First-principles data

We ran DFT (r2SCAN) on orthorhombic La5Si2Te2 (Cmce) and found that its ρ_calc is 6.12 g/cm3, its energy relative to the most stable decomposition products is 39 meV/atom, its crystal binding energy relative to isolated atoms is 4.94 eV/atom and its density of states at the Fermi level is 0.52 per eV per atom.